Calculated properties

crystal	space group	theory	result
C1 N1 Ti2	R-3m, No. 166	r2SCAN meta-GGA	r2SCAN pairing gap variation over the Fermi surface, with spin-orbit correction if any 56 %; intrinsic London penetration depth from r²SCAN, with any correction for spin-orbit coupling 38 nm; ξ_clean (r²SCAN, incl. spin-orbit coupling correction, if any) 320 nm; electron–phonon coupling constant times mean square phonon energy (r2SCAN, including any spin–orbit correction) 1208 meV²; r2SCAN logarithmically averaged phonon energy ħω_log, with the spin-orbit coupling correction if any 42.9 meV
C3 O1 Ti4	R-3m, No. 166	r2SCAN meta-GGA	r2SCAN pairing gap variation over the Fermi surface, with spin-orbit correction if any 55 %; intrinsic London penetration depth from r²SCAN, with any correction for spin-orbit coupling 66 nm; ξ_clean (r²SCAN, incl. spin-orbit coupling correction, if any) 50 nm; electron–phonon coupling constant times mean square phonon energy (r2SCAN, including any spin–orbit correction) 1236 meV²; r2SCAN logarithmically averaged phonon energy ħω_log, with the spin-orbit coupling correction if any 36.2 meV
HoPdZn	P-62m	r2SCAN meta-GGA	r2SCAN pairing gap variation over the Fermi surface, with spin-orbit correction if any 35 %; intrinsic London penetration depth from r²SCAN, with any correction for spin-orbit coupling 65 nm; ξ_clean (r²SCAN, incl. spin-orbit coupling correction, if any) 151 nm; electron–phonon coupling constant times mean square phonon energy (r2SCAN, including any spin–orbit correction) 85 meV²; Allen–Dynes logarithmic average frequency 8.9 meV
Al1 Ge2 Si1 Y2	Pnma, No. 62	r2SCAN meta-GGA	r2SCAN pairing gap variation over the Fermi surface, with spin-orbit correction if any 78 %; intrinsic London penetration depth from r²SCAN, with any correction for spin-orbit coupling 95 nm; ξ_clean (r²SCAN, incl. spin-orbit coupling correction, if any) 66 nm; electron–phonon coupling constant times mean square phonon energy (r2SCAN, including any spin–orbit correction) 199 meV²; Allen–Dynes logarithmic average frequency 10.8 meV
ordered Mg2In2.5Ga0.5	P-1, No. 2	r2SCAN meta-GGA	r2SCAN pairing gap variation over the Fermi surface, with spin-orbit correction if any 25 %; intrinsic London penetration depth from r²SCAN, with any correction for spin-orbit coupling 33 nm; ξ_clean 618 nm; electron–phonon coupling constant times mean square phonon energy (r2SCAN, including any spin–orbit correction) 95 meV²; r2SCAN logarithmically averaged phonon energy ħω_log, with the spin-orbit coupling correction if any 9.2 meV
P3 Pd1	Im-3, No. 204	r2SCAN meta-GGA	r2SCAN pairing gap variation over the Fermi surface, with spin-orbit correction if any 42 %; clean-limit London penetration depth 100 nm; ξ_clean (r²SCAN, incl. spin-orbit coupling correction, if any) 36 nm; electron–phonon coupling constant times mean square phonon energy (r2SCAN, including any spin–orbit correction) 847 meV²; r2SCAN logarithmically averaged phonon energy ħω_log, with the spin-orbit coupling correction if any 29.4 meV
In1 N2 Y3	P6_3/mmc, No. 194	r2SCAN meta-GGA	r2SCAN pairing gap variation over the Fermi surface, with spin-orbit correction if any 239 %; clean-limit London penetration depth 63.6 nm; ξ_clean (r²SCAN, incl. spin-orbit coupling correction, if any) 387 nm; electron–phonon coupling constant times mean square phonon energy (r2SCAN, including any spin–orbit correction) 249 meV²; r2SCAN logarithmically averaged phonon energy ħω_log, with the spin-orbit coupling correction if any 10.1 meV
N5 Nb4	I4/m, No. 87	r2SCAN meta-GGA	r2SCAN pairing gap variation over the Fermi surface, with spin-orbit correction if any 75 %; intrinsic London penetration depth from r²SCAN, with any correction for spin-orbit coupling 70 nm; ξ_clean (r²SCAN, incl. spin-orbit coupling correction, if any) 14 nm; electron–phonon coupling constant times mean square phonon energy (r2SCAN, including any spin–orbit correction) 993 meV²; r2SCAN logarithmically averaged phonon energy ħω_log, with the spin-orbit coupling correction if any 6.5 meV